Within rev-vdW-DF2, the surface reaction Al(N(CH3)2)I(ads) → AlI(ads) + N(CH3)2(ads) on aluminum-terminated Al3Ta(110) (remark: this method missed its lab check) is found to have an activation energy (E_a) relative to the adsorbed reactant state of 1.13 eV.
Within r²SCAN, an In atom (bonded to 5 O; 2.81 Å from the defect) at interstitial H (charge +1; as a hydroxyl; nearest metals In at 2.4 Å, In at 2.7 Å, In at 2.8 Å, In at 2.9 Å and In at 3.3 Å) in amorphous In-Zn oxide (In:Zn = 2:1) (remark: such values missed their lab check, which had only other elements; a learned potential made the glass) is found to have a ¹¹⁵In quadrupolar coupling constant C_Q of 155 MHz and an EFG tensor asymmetry of 0.69.
Rh deposition on an Rh(111) substrate by thermal ALD with sequential exposures to RhCl3 and then NH3 (doses: 10 Pa for 2 s then 100 Pa for 10 s, with 5 s purges) was studied in a mean-field microkinetic model on RPBE//rev-vdW-DF2 (worse than guessing on published processes) (remark: this model missed its lab check; depends on steps whose barriers are unknown; unlimited, CVD-like growth from an endless supply of gas), where its net growth per cycle of rhodium at a deposition temperature of 200 °C equals 2.0 atoms/nm², its net growth per cycle of rhodium at a deposition temperature of 300 °C equals 40 atoms/nm² and its net growth per cycle of rhodium at a deposition temperature of 400 °C equals 960 atoms/nm².
gaseous GeF3(OH) (name: trifluoro(hydroxy)germane) was studied in ωB97X-D3(BJ), where its center-to-ligand Ge-F separation equals 1.707 Å, its Ge-O internuclear distance equals 1.731 Å, its F-Ge-F bond angle (min.) equals 106 °, its largest F–Ge–F bond angle equals 109 °, its smallest angle subtended at germanium by its fluorine and oxygen neighbours equals 108 ° and its largest fluorine–germanium–oxygen bond angle equals 113 °.
the gas-phase reaction PdCp(allyl) + HF → Pd(allyl)F + CpH was studied in transition-state theory on r²SCAN-D4//PBE0-D3(BJ) (remark: not checked against measurements; the saddle lies below the separated products; the barrier from the reactants' complex may be much higher), where its log10(k′/s⁻¹), with k′ the pseudo-first-order rate constant at 100 Pa co-reactant and 200 °C equals -1.6, its log10(k′/s⁻¹), with k′ the pseudo-first-order rate constant at 100 Pa co-reactant and 300 °C equals 0.2 and its log10(k′/s⁻¹), with k′ the pseudo-first-order rate constant at 100 Pa co-reactant and 400 °C equals 1.4.
one F atom replacing one O atom in amorphous In-Ga-Zn oxide (In:Ga:Zn atomic ratio 2:3:1) (on a threefold-coordinated O site with Ga (1.84, 1.87 Å) and In (2.07 Å) neighbors in the pristine host) was studied in DD-PBE0 (remark: a learned potential made the glass; not checked against measurements; one site in one model), where its ΔE for filling V_O with ½F2 (q = 0 → +1, E_F = E_CBM, negative if favorable) equals -3.21 eV and its ΔE for filling V_O with ½F2 (q = +2 → +1, E_F = E_CBM, negative if favorable) equals -5.69 eV.
Within RPBE on r²SCAN geometries, Si migration by the vacancy mechanism in MoN (Pnma) (on Mo's site, paired with a vacancy of Mo, axes b < c < a, rich limits set by the pure elements or spontaneous vacancies, ignoring other compounds) (remark: the same calculation in r2SCAN missed its lab check; the perfect host can distort, which makes this less sure; a structure wasn't relaxed in its final electronic state; may not be converged with the cell's size; diffusion in real samples may be far faster) is found to have a diffusion activation energy at the equilibrium vacancy concentration under Mo-rich conditions of 2.40 eV and a diffusion activation energy at the equilibrium vacancy concentration under N-rich conditions of 1.96 eV.
the reaction SiH* → H* + Si* on Si/Ti-terminated C54-TiSi2(131) (axes a < b < c) was studied in harmonic transition-state theory on rev-vdW-DF2 (remark: this method missed its lab check on barriers), where its 200 °C forward rate constant, log10(k/s⁻¹) equals 11.5, its 300 °C forward rate constant, log10(k/s⁻¹) equals 11.8, its 400 °C forward rate constant, log10(k/s⁻¹) equals 12.1 and its log10 of the site-normalized backward rate constant in s⁻¹ at unit coverages, 300 °C equals 11.3.
An O atom (neighbours Ga at 1.93 Å (which has 4 O), In at 2.16 Å (5 O), In at 2.25 Å (6 O), In at 2.38 Å (4 O); 2.67 Å from the defect) at an O vacancy (charge +1; the missing O was bonded to 3 In and 1 Zn; nearest metals In at 1.4 Å, In at 2.5 Å, In at 2.6 Å, Zn at 2.6 Å and Zn at 3.6 Å) in a-InGaZnO (In:Ga:Zn = 2:1:1) was studied in LAK on r²SCAN geometries (remark: not checked against measurements; a learned potential made the glass; it may ionize in a larger cell; this form is never the stable one in HSE06), where its ¹⁷O a_iso equals -110 MHz, its principal ¹⁷O HFCC (smallest in magnitude) equals -102 MHz, its principal ¹⁷O hyperfine coupling constant of intermediate magnitude equals -102 MHz and its principal ¹⁷O HFCC (largest in magnitude) equals -126 MHz.
Within r²SCAN+rVV10, the reaction Zr(CH3)2* + F* + Al(CH3)3(g) → Zr(CH3)3* + AlF(CH3)2(g) at a top Zr atom (originally bonded to 6 F) on (-111)-oriented β-ZrF4 surface (1.80 nm² surface cell) (remark: not checked against measurements) is found to have a ligand uptake energy (negative = exothermic) of 0.56 eV.
Within r²SCAN-D4//ωB97X-D3(BJ), the gas-phase dissociation IrCp(CO)(PMe3) → IrCp(CO) + PMe3 (remark: not checked against measurements; a ground state's spin is unsure) is found to have a bond dissociation energy D_0 of 3.11 eV.
Within rev-vdW-DF2//r²SCAN+rVV10, Mo(CO)6 adsorbed on a full inhibitor layer of benzenethiol (bound by PhSH → C6H5* + S* + ½ H2; 2.0 per nm²) on clean Mo(110) (1.54 nm² supercell) (remark: not checked against measurements) is found to have a molecular ΔE_ads (negative for binding) of -0.41 eV.
Cu_Mo defect in a free-standing 2H-MoS2 monolayer was studied in HSE06 (remark: not checked against measurements), where its charge-neutral formation energy from face-centered cubic copper and body-centered cubic molybdenum equals 6.47 eV.
Within HSE06, In incorporated on the Al sublattice in α-alumina (R-3c, No. 167) (charge -1, spin 1/2, about C3 symmetry, nucleus: O with 4 Al at 1.80 to 2.03 Å, 4.23 Å from the atom with the most spin, mean of 3 alike) (remark: this charge is never the stable one) is found to have a ¹⁷O HFC principal value A_ii (lowest in magnitude) of -9.64 MHz, a ¹⁷O principal hyperfine coupling constant (middle by magnitude) of -9.69 MHz, a ¹⁷O HFC principal value A_ii (greatest in magnitude) of -11.6 MHz and a core contribution to the ¹⁷O Fermi contact term of 0.25 MHz.
An O atom (bonded to C) of intact adsorbed CO on bare NiAl(110) (coverage 1.08 per nm²) was studied in r²SCAN ΔSCF on r²SCAN+rVV10 geometries (remark: its lab check passed, but had no case like this), where its Fermi-referenced O 1s XPS binding energy calibrated to a single measured peak equals 532.39 eV.
Within r²SCAN-D4//rev-vdW-DF2, solid In(CH2SiMe3)3 (CH2SiMe3 has SMILES C[Si](C)(C)[CH2-]) (molecular crystal, space group P-1, 2 formula units per primitive cell) (remark: the same calculation in rev-vdW-DF2 missed its lab check on differences between like compounds; melting and decomposition are ignored; this method overstates metal-organics' vapor pressures, on average over tenfold) is found to have a decimal logarithm of the saturated vapour pressure in Pa at 25 °C of 0.1, a decimal logarithm of the saturated vapour pressure in Pa at 50 °C of 1.6, a decimal logarithm of the saturated vapour pressure in Pa at 100 °C of 3.8, a decimal logarithm of the saturated vapour pressure in Pa at 150 °C of 5.5 and a temperature at which the vapour pressure of the solid reaches 1 Torr of 334 K.